With r2SCAN with HSE06 band edges, we obtain for antisite Ge on the Se sublattice in olivine-type Mg₂GeSe₄ (8d site (0.17, 0.52, 0.25)) a (1−/2−) double acceptor level above the valence band of 2.13 eV and a (1−/2−) double acceptor level below the conduction band of 0.29 eV.

With HSE06, we obtain for a missing Ga atom in Ga₂GeO₅ [Cmcm, #63] a (3+/0) transition level above the valence band of 1.60 eV and a (3+/0) transition level below the conduction band of 2.95 eV.

Calculations on the H interstitial adjacent to a missing Se atom in zincblende ZnSe with r²SCAN yield a (1+/1−) transition level above the valence band of 1.59 eV.

With HSE06, we obtain for Cl on O's site in monoclinic AlNbO4 [C2/m] (site 4i at 0.14 0 0.03) a (1+/0) donor level above the valence band of 3.96 eV and a (1+/0) donor level below the conduction band of 1.16 eV.

With r2SCAN with HSE06 band edges, we obtain for a Mg-for-Ga substitution in HgGa₄P₄Se [R3m, #160] (crystallographic site 3a located at 0, 0, 0.59) a (0/1−) acceptor level above the valence band of 0.05 eV and a (0/1−) acceptor level below the conduction band of 1.58 eV.

With r2SCAN with HSE06 band edges, we obtain for N on Ge's site in SrMgGe [Pnma] a (1+/0) donor level above the valence band of 0.16 eV and a (1+/0) donor level below the conduction band of 0.24 eV.

With r2SCAN with HSE06 band edges, we obtain for a Li-for-Ca substitution in Ca₂ZnO₃ [Cmc2₁, #36] (remark: further charges may be stable) a (0/1−) acceptor level above the valence band of 1.12 eV and a (0/1−) acceptor level below the conduction band of 2.94 eV.

With r2SCAN with HSE06 band edges, we obtain for a missing Ba atom in sanbornite (BaSi₂O₅) a (1−/2−) double acceptor level above the valence band of 2.52 eV and a (1−/2−) double acceptor level below the conduction band of 4.09 eV.

Calculations on Sr on Hf's site next to a vacancy of O in HfO2 [Pca21] with HSE06 (remark: the host may rearrange around Sr_Hf–v_O(+2)) yield a (2+/0) transition level above the valence band of 0.68 eV and a (2+/0) transition level below the conduction band of 5.41 eV.

Calculations on a Li-for-Hg substitution in Cu₂HgSiTe₂S₂ [C2, #5] with r2SCAN with HSE06 band edges yield a (0/1−) acceptor level above the valence band of 0.02 eV and a (0/1−) acceptor level below the conduction band of 0.99 eV.

With r2SCAN with HSE06 band edges, we obtain for Li on Ca's site in Sr2CaBN3 [P4/mmm] a (3+/2+) triple donor level above the valence band of 0.53 eV and a (3+/2+) triple donor level below the conduction band of 1.17 eV.

With HSE06, we obtain for a missing Si atom in zincblende SiC (remark: v_Si(+1) can rearrange into a lower defect; v_Si can rearrange into a lower defect) a (1+/0) donor level above the valence band of 0.07 eV and a (1+/0) donor level below the conduction band of 2.16 eV.

With r2SCAN+rVV10 with HSE06 band edges, we obtain for a missing Ga atom in InGaAlSb₃ [Imm2, #44] a (2−/3−) triple acceptor level above the valence band of 0.56 eV and a (2−/3−) triple acceptor level below the conduction band of 0.38 eV.

With HSE06, we obtain for a missing Zr atom in ordered Hf₀.₇₅Zr₀.₂₅S₂ [R-3m, #166] a (2+/0) transition level above the valence band of 0.60 eV, a (2+/0) transition level below the conduction band of 1.10 eV, a (0/2−) transition level above the valence band of 1.14 eV, a (0/2−) transition level below the conduction band of 0.56 eV, a (2−/4−) transition level above the valence band of 1.52 eV and a (2−/4−) transition level below the conduction band of 0.18 eV.

Calculations on Sb on Sn's site in MgBeSn2P4 [I-4] (site 2b at 0 0 0.5) with HSE06 yield a (1+/0) donor level above the valence band of 1.66 eV and a (1+/0) donor level below the conduction band of 0.21 eV.

With HSE06, we obtain for a P-for-S substitution in 6H-ZnS (on the 2b lattice site, (x, y, z) = (1/3, 2/3, 0.29)) (remark: further charges may be stable) a (2+/1+) double donor level above the valence band of 0.03 eV, a (2+/1+) double donor level below the conduction band of 3.36 eV, a (1+/0) donor level above the valence band of 0.55 eV, a (1+/0) donor level below the conduction band of 2.84 eV, a (0/1−) acceptor level above the valence band of 0.86 eV and a (0/1−) acceptor level below the conduction band of 2.53 eV. In the lab, ZnS (phase not stated) shows a defect level above the valence band of 550 meV, or 0.55 eV (for P, acceptor).